w-AlN, substitutional O impurity at the N site paired with a substitutional Ga impurity at the Al site, charge 0, spin 1/2, about Cs symmetry, nucleus: N with 3 Al at 1.86 to 1.88 Å and 1 Ga at 1.97 Å, 1.97 Å from the atom with the most spin by r²SCAN on HSE06 geometries (remark: this charge is never the stable one) => quadrupole coupling eQVzz/h of ¹⁴N 0.94 MHz, net spin on the atom (in its Voronoi cell) 0.101 electrons
hexagonal La2O3 (P-3m1), Ti on La's site, net spin 0 μB at charge +1 and 1 μB at charge 0 by r2SCAN meta-GGA (remark: the host also self-traps holes; from an extrapolated curve; such barriers missed their lab check, and real ones can be far lower) => Marcus capture barrier (hole capture at charge 0) 1.27 eV
uncovered (110) surface of TiO₂ with the rutile structure, ordered monolayer of the thiol C11H22S (R-SH → RS* + H*, R = undec-10-enyl, H* on a surface anion), surface density 3.49 molecules per nm², 2 in each cell by rev-vdW-DF2 (remark: this kind of calculation missed its lab check; sensitive to the slab's thickness; such tilts were far too large; protons moved, so the layer isn't quite the equation's product) => mean tilt of the tails from the surface normal 49 degrees
α-Al₂O₃, O self-interstitial paired with a substitutional Hf impurity at the Al site, charge +2, spin 1/2, about C1 symmetry, nucleus: O with 4 Al at 1.89 to 1.95 Å, 2.27 Å from the atom with the most spin by r²SCAN on HSE06 geometries => quadrupole coupling eQVzz/h of ¹⁷O -2.42 MHz, net spin on the atom (in its Voronoi cell) 0.052 electrons
wurtzite GaN (P6₃mc), substitutional Ge impurity at the Ga site paired with a substitutional Fe impurity at the Ga site, charge 0, spin 2, about C1 symmetry, nucleus: Ga with 4 N at 1.94 to 1.95 Å, 3.22 Å from the atom with the most spin by DD-PBE0 on HSE06 geometries => net spin on the atom (in its Voronoi cell) 0.006 electrons
Zn substituting for Ir at the Σ3 (111)[11̄0] symmetric tilt grain boundary in IrAl with the CsCl structure, solute coverage of one atom per 0.62 nm² by r2SCAN meta-GGA (remark: not checked against measurements; the fracture surfaces are metastable; the host has moments that may be an artifact) => Rice-Wang change in the work of separation per solute atom (negative if embrittling) (solute at its most stable site on either fracture surface) -1.75 eV, change in the work of separation per area (solute at its most stable site on either fracture surface) -0.45 J/m², free-surface segregation energy from a substitutional site in bulk IrAl (negative if bound) (solute at its most stable site on either fracture surface) -2.96 eV
Mg-for-Ti substitution complexed with V_O at a tetragonal BaTiO₃ 180° DW (wall plane (100)), a and b fixed at SrTiO₃, charge 0, defect at non-polar parent-cell positions (0.5, 0.5, 0.5) and (0.5, 0.5, 0), wall coverage one defect per 65 Å² by r²SCAN on r²SCAN+rVV10 geometries (remark: not checked against measurements; the defect partly reverses its neighbours) => binding energy to the wall (positive if they attract) 0.022 eV, size of its energy difference between the two domains 0.038 eV
aqueous conversion of [Ni(NH3)2(H2O)4]³⁺ (octahedral, doublet) to [Ni(NH3)2(H2O)4]³⁺ (octahedral, quartet) by r²SCAN-D4/SMD//B3LYP-D4 with no outer waters (remark: not checked against measurements) => standard Gibbs energy change at 25 °C 89.1 kJ/mol
the aqueous cleavage of the In-As bond of In(OH)2(H2O)-AsH2 (a cluster model of InAs) by HF2⁻, 3 further explicit waters, etchant at 1 mol/L, a path on which the metal first binds the new group by LC-ωPBE-D3(BJ)/SMD//B3LYP-D4 (remark: this method missed its lab check; includes the metal's uptake of water; the metal may hold too few waters) => Gibbs energy of the first intermediate relative to the separated reactants (with the bond whole and a new group other than water on the metal, 25 °C) -22.7 kJ/mol, Gibbs energy of the third transition state relative to the separated reactants (In-F forms, 25 °C) 35.6 kJ/mol
single Co adatom on θ-TaN(0001) where NH fills every position of the next N by rev-vdW-DF2 (remark: the same calculation in r2SCAN+rVV10 missed its lab check on metal adatoms; an idealized termination) => adsorption energy from the free atom (negative if bound) -2.914 eV
layered hexagonal AlN co-doped with 8.33 cat% In and 8.33 cat% Y, held flat, fully relaxed, single Al₄₀In₄Y₄N₄₈ SQS by r2SCAN meta-GGA (remark: the same calculation in HSE06 missed its lab check) => calculated band gap (counting any defect levels) 2.88 eV
initially adsorbate-free W(110) slab with H added at an areal density of 14.2 nm⁻², recoil ejection of WH from the surface, WH kicked as a unit along the outward surface normal, shared ligands included, bound by 10 W-W, 2 W-H and 2 H-W bonds, W 1.10 Å below the topmost atom, 0.85 nm² supercell, T = 0 K by PBEsol on r²SCAN geometries (remark: the same calculation in r2SCAN missed its lab check on differences between elements' cohesive energies) => frozen-atom removal energy (to take neutral WH far away with every atom frozen) 11.77 eV
V_O with NH added, near the amorphous SiO₂/amorphous InGaZnO₄ interface, depth in a-InGaZnO₄ = 6.4 Å, relative to interface 1 by TASK (remark: one site in one model; a metastable level in HSE06; the glass itself may hold the carrier; the passivant doesn't stay bonded at the defect; a nearby site is lower; a lower state of another sort isn't counted; includes a wider rearrangement of the stack; an unsure charge correction; the same calculation in HSE06 missed its lab check) => transition level above valence band of amorphous InGaZnO4 (+6/+5) 0.93 eV
monoclinic InGaZnO₄ (P2/m), substitutional Sn impurity at the In site paired with a substitutional N impurity at the O site, ordered cations, In-site coordination 6 O (2.19 Å mean) and O-site coordination 3 In + 1 Zn (2.12 Å mean), magnetic moment 2 μB at charge +2 and 1 μB at charge +1, metastable structure in charge state +1 by HSE06 + one-dimensional multiphonon theory (remark: one charge is never the lowest (negative U); the pair isn't bound at some charges; from an extrapolated curve; other routes probably dominate; depends on where the coupling is taken; such values missed their lab check badly, and real capture can be far faster) => direct multiphonon capture cross-section at 300 K (electron capture at charge +2) 6.6e-21 cm², direct multiphonon capture cross-section at 150 K (electron capture at charge +2) 1.6e-22 cm², direct multiphonon capture cross-section at 450 K (electron capture at charge +2) 1.2e-19 cm², direct multiphonon capture coefficient at 300 K (electron capture at charge +2) 1.5e-13 cm³/s, activation energy of the capture cross-section near 300 K (electron capture at charge +2) 0.18 eV
amorphous gallium-zinc oxide (5:1 Ga:Zn), Ga atom (bonded to 4 O; 3.10 Å from the defect) at an O vacancy holding one H (charge +1; as H on metal; the missing O was bonded to 3 Ga; nearest metals Ga at 1.8 Å, Ga at 2.1 Å, Ga at 2.9 Å, Ga at 3.1 Å and Ga at 3.7 Å) by HSE06 on r²SCAN geometries (remark: such values missed their lab check; a learned potential made the glass; includes a lasting rearrangement of the glass) => quadrupole coupling C_Q of ⁷¹Ga 14.9 MHz
one Li atom on free-standing monolayer 1H-MoS2 with two S vacancies, one in each face and as close as they can be, at 6% biaxial tension by HSE06+rVV10 on r²SCAN+rVV10 geometries (remark: the same calculation in r2SCAN+rVV10 missed its lab check) => binding energy (at its deepest site, against the free atom, positive if bound) 3.44 eV, energy relative to the free atom (at the transition state for passing through) -3.44 eV, energy relative to an adatom on the pristine sheet (at its deepest site) -0.45 eV, energy relative to an adatom on the pristine sheet (at the transition state for passing through) -0.45 eV
H_i defect in amorphous In-Ga-Zn oxide, cation ratio In:Ga:Zn = 5:1:3, 168-atom model no. 4 by DD-PBE0 + transition-state theory with r²SCAN prefactors (remark: a learned potential made the glass; the activation energy is too high, to judge by measurements) => log10 of the defect's diffusivity in cm²/s (charge +1, at 100 °C) -17.0, log10 of the defect's diffusivity in cm²/s (charge +1, at 200 °C) -14.1, log10 of the defect's diffusivity in cm²/s (charge +1, at 300 °C) -12.2, log10 of the defect's diffusivity in cm²/s (charge +1, at 400 °C) -10.9
diamond cubic Si (Fd-3m), Au on Si's site next to interstitial vanadium (V, which isn't a vacancy), charge +2, spin 1, about C2v symmetry, nucleus: Si with 3 Si at 2.35 to 2.39 Å, 1 V at 2.45 Å and 1 Au at 2.48 Å, 2.45 Å from the atom with the most spin, mean of 2 alike by DD-PBE0 on HSE06 geometries (remark: the isotropic part lacks core polarization) => isotropic ²⁹Si hyperfine coupling a 30.0 MHz, axial ²⁹Si hyperfine coupling b (A∥ = a + 2b) 5.56 MHz
beta-Si₃N₄, substitutional Ti impurity at the Si site paired with a substitutional Mg impurity at the Si site, spin state with total moment 0 μB for defect charge 0 and 1 μB for defect charge -1, metastable form of the defect at charge -1 by r2SCAN meta-GGA (remark: the spin is unsure; such values missed their lab check) => relaxation energy (charge -1, from the geometry of charge 0) 3.14 eV
α-cristobalite SiO2(101) with 4.9 single silanols per nm², band of the symmetric Si-O stretch of O bonded to two Si (mixed with the Si-C stretch of CH2 bonded to C and Si; skeletal bend at Si bonded to C and three O; one mode per cell) at the reacting site after the step O-H* + Si(nPr)(OMe)3 → O-Si(nPr)(OMe)2* + MeOH, 1.6 nm² cell by rev-vdW-DF2 (remark: not checked against measurements; the product may have lower forms; less sure, as it couples to atoms that were held) => infrared intensity (per cell, field normal to the surface) 2.9 km/mol
a free-standing (101) film of 6 cation layers cut from tetragonal (P42/nmc) Hf0.5Zr0.5O2, indexed on a 3.6 × 3.6 × 5.2 Å cell, Hf and Zr in alternate planes, bare, doped with 1 N for O and 1 F for O per 45 Å² cell, dopants in the outermost cation layer by r²SCAN+rVV10 (remark: not checked against measurements; the doped film is only metastable) => shortest distance from N to F 4.28 Å, mean change in the bond vectors far from the dopants 0.01 Å
hydrogen-passivated Si₀.₅Ge₀.₅(100)-2×1 surface with a single H bonded to every dimer atom, etch step (*Ge)(*Si)Si(OH)2 + H2O(g) + H2O(g) → (*Si)Si(OH)3 + *GeH + H2O(g) (H2O breaking the Si-Ge back bond, with a second H2O as the proton's relay; once the site has reacted with 1 H2O), the Si whose 2.40 Å bond is severed, initially bonded to O (1.64, 1.65 Å), Si (2.36 Å) and Ge (2.40 Å), simulation cell of 1.22 nm² by transition-state theory on rev-vdW-DF2//r²SCAN+rVV10 (remark: r2SCAN+rVV10 missed its lab check on barriers; one random arrangement of the alloy) => log10 of the rate constant of crossing the barrier in s⁻¹ (from the adsorbed state, 25 °C) -8.8, log10 of the rate constant of crossing the barrier in s⁻¹ (from the adsorbed state, 250 °C) -0.2, log10 of the rate constant of crossing the barrier in s⁻¹ (from the adsorbed state, 600 °C) 4.4
Ga vacancy near the interface of a HfO₂ layer on a GaN(0001) substrate, 6.1 Å into GaN from interface 1, Ga-face GaN (0001) / HfO₂, 4-fold N coordination by r2SCAN meta-GGA (remark: one site in one model; the defect moves or rebonds away from this site; the same calculation in HSE06 missed its lab check) => transition level above valence band of GaN (+3/0) 0.29 eV
Pca2₁ Hf₀.₅Zr₀.₅O₂ with an uncompensated oxygen-vacancy concentration of 1.56% of the O sublattice, ε = 0% (biaxial), (111) film, Hf₁₆Zr₁₆O₆₃ SQS supercell, uniform P reversal, spacer and polar layers trading places by DFT-LDA (remark: not checked against measurements) => switching barrier 56.8 meV per formula unit, energy of the reversed state relative to the start, with the dopants left in place 7.0 meV per formula unit, spontaneous polarization (half the charge switched along c) 57.2 μC/cm²
gas-phase dissociative ionization e⁻ + PtCl2(cod) → PtCl(cod) + Cl⁺ + 2 e⁻, cod: 1,5-cyclooctadiene by ωB97M-V//ωB97X-D3(BJ) (remark: not checked against measurements) => thermochemical threshold energy at 0 K 16.61 eV
the reaction MoO2Br2* → MoOBr2* + O* on Si-terminated tetragonal MoSi2(112) precovered with 6.5 CH3 per nm², 1.24 nm² cell by rev-vdW-DF2 (remark: this method missed its lab check on clean surfaces' barriers; the layer has a lower arrangement that the search missed; the saddle has no imaginary mode on a rigid slab; the surface itself rearranges; the layer rearranges into a higher form than its reference, and a lower one may exist; may include a further rebuilding of the surface) => energy of the transition state relative to the gas-phase reactant -1.15 eV, energy of the transition state less that on the clean surface, both relative to the gas 1.62 eV
the aqueous conversion of [Bi(C3H4N2)2(H2O)6]³⁺ (distorted dodecahedral, singlet, ligand bound by 2 ring N, protonated at ring N ×2) to [Bi(C3H4N2)2(H2O)4]³⁺ (octahedral, singlet, ligand bound by 2 ring N, protonated at ring N ×2), balanced by liquid water; ligand, in any protonation state: pyrazole by ωB97M-V/SMD//B3LYP-D4 with no outer waters (remark: not checked against measurements) => standard Gibbs energy change at 25 °C 0.8 kJ/mol
cubic ordered Mg₀.₇₅Cd₀.₂₅Te (P4̄3m), substitutional Co impurity at the Mg site, alloy with ordered site occupancies by DD-RSH-CAM (remark: this method missed its lab check) => only stable charge 0.00 e
H/ML-MoS₂ at 2.9 H per nm², 1.40 nm² surface cell by r²SCAN+rVV10 (remark: a rebuilt layer, which a real surface needn't reach) => mean Bader charge before the modification (lifted surface S bonded to 1 H of the added atoms) -0.66 e, mean Bader charge after the modification (lifted surface S bonded to 1 H of the added atoms) 0.09 e
h-BN (P63/mmc), Be on B's site next to Be on B's site, at the measured lattice, charge +1, spin 3/2, about C1 symmetry, nucleus: B with 3 N at 1.43 to 1.45 Å, 1.43 Å from the atom with the most spin by r²SCAN on HSE06 geometries => quadrupole coupling eQVzz/h of ¹¹B 3.89 MHz, net spin on the atom (in its Voronoi cell) -0.003 electrons
gaseous Si2H5Cl, name: chlorodisilane by binary-encounter-Bethe (BEB) theory on G0W0 levels//ωB97X-D3(BJ) (remark: not checked against measurements) => total electron-impact ionization cross section at 100 eV 11.3 Å², total electron-impact ionization cross section at 200 eV 8.36 Å², total electron-impact ionization cross section at 500 eV 4.65 Å², total electron-impact ionization cross section at 1000 eV 2.75 Å²
hydroxylated (0001) slab of wurtzite ZnO (bridging OH: 5.6 nm⁻²), O atom (in C3H7O; bonded to C, and to Zn of the surface; accepting 2 H bonds from O) of reacted iPrOH (split into C3H7O (on Zn) and H (on O)), coverage 0.92 × 10¹⁴ cm⁻² by PBEsol ΔSCF on r²SCAN+rVV10 geometries (remark: the slab has an unscreened polarization field; the slab's own field lowers the top's lines by roughly 0.2 eV against the substrate's; other products may be lower) => core-level O 1s binding energy (from the vacuum level of the adsorbate-free surface, calibrated to one measured line) 534.09 eV, core-level O 1s binding-energy shift (relative to the substrate's own line) 0.56 eV